## MnFeH4 (P1)
r²SCAN results
ΔE_f: 0.0 eV/atom